Simulation summary

RPBE//r²SCAN+rVV10 predicts that the reaction O-Ru(C5H5)* + N2H4 → O-Ru(NHNH2)* + CpH (co-reactant's ligand exchange; following O-H* + RuCp2 → O-Ru(C5H5)* + CpH; the grafted Ru is bonded to one O and one OH of the surface) on OH-terminated α-cristobalite SiO2(101), 4.9 single SiOH/nm² (1.63 nm² surface cell) (remark: r2SCAN+rVV10 missed its lab check on barriers; a spin crossing wasn't calculated; the path ends above the lowest product, and the step's own rise may be far lower) has an overall energy barrier including desorption (largest rise from any state to a later one) of 3.01 eV.